DFT results

According to DFT-r2SCAN, BaCa2Al (space group P4mm) has a Ba 5p PDOS per atom integrated over occupied states of 6.0, a DOS-weighted average of E − E_F over occupied Ba 5p states of -14.25 eV, an Al 3p PDOS per atom integrated over occupied states of 3.0 and a DOS-weighted average of E − E_F over occupied Al 3p states of -1.15 eV.
At the DFT-r2SCAN level, Yb4Rh7Sb6 (space group Im-3m) shows a volumetric mass density of 10.7 g cm⁻³.
At the r2SCAN+U level, BaFe(AsO4)2 (space group C2) shows a conduction-band effective mass along the [101] axis of 3.4 mₑ and an electron effective mass along b of 22 mₑ.
According to DFT-r2SCAN, SrAgAu₂Ga₂ (space group P-3m1) has a Ga 4p PDOS per atom integrated over occupied states of 2.6 and a DOS-weighted average of E − E_F over occupied Ga 4p states of -3.02 eV.
According to DFT-r2SCAN, YScAu₄Ga₂ (space group R-3m) has a Ga 4s PDOS per atom integrated over occupied states of 1.4, a DOS-weighted average of E − E_F over occupied Ga 4s states of -6.54 eV, a Ga 4p PDOS per atom integrated over occupied states of 2.6 and a DOS-weighted average of E − E_F over occupied Ga 4p states of -3.39 eV.
At the DFT-r2SCAN level, Hf₃Zr₃FeSn₂ (space group P-62m) shows a ⟨V_Bader⟩(Hf) of 19.3 Å3, a ⟨V_Bader⟩(Zr) of 17.3 Å3, a ⟨V_Bader⟩(Fe) of 21.5 Å3 and a ⟨V_Bader⟩(Sn) of 29.2 Å3.
According to DFT-r2SCAN, Pt₂Au₃ (space group R-3m) has a C11 of 273 GPa, a C12 of 165 GPa, a C13 of 156 GPa, a C33 of 243 GPa, a C44 of 21.2 GPa and a C14 of -9.0 GPa.
At the DFT-r2SCAN level, Ag₃In₃Ga₈ (space group Immm) shows a N_4d(E_F) of Ag in states/(eV·Ag atom) of 0.057, a N_5s(E_F) of In in states/(eV·In atom) of 0.17, a N_5p(E_F) of In in states/(eV·In atom) of 0.26, a N_4s(E_F) of Ga in states/(eV·Ga atom) of 0.081 and a N_4p(E_F) of Ga in states/(eV·Ga atom) of 0.28.
At the r2SCAN+U shifted to the HSE06 gap level, Li₂CdUCl₈ (space group P2/m) shows an absorption threshold for vertical transitions at α = 1 μm⁻¹ of 4.08 eV, a computed onset energy in excess of the band gap E_g of 0.93 eV, an absorption threshold for vertical transitions at α = 10 μm⁻¹ of 5.12 eV, an optical absorption coefficient for vertical transitions at a wavelength of 589 nm of 0.00 per μm and an ideal solar conversion efficiency of a 0.5 micron thick PV cell without phonon-assisted absorption of 0.5 %.
At the DFT-r2SCAN level, Na₃Sc₂TiS₆ (space group C2/m) shows an average spin moment per Ti atom including induced moments of 1 μ_B.
According to r2SCAN+U, CaMnGe₂O₇ (space group C2) has an effective density of states in the valence band at 300 K of 2.7e+20 cm⁻³, a VB1–VB2 splitting in the spin channel of the VBM of 0.16 eV and an absolute energy difference between the majority- and minority-spin VBMs of 0.04 eV.
According to r2SCAN shifted to the HSE06 gap, Sr2InIrO6 (space group P21/c) has a long-wavelength refractive index of 2.43, a high-frequency dielectric constant ε_∞ of 5.90, a refractive index at 589 nm of 2.41, a birefringence in the long-wavelength limit of 0.085, a 589 nm birefringence of 0.493 and an absorption threshold for vertical transitions at α = 1 μm⁻¹ of 1.53 eV.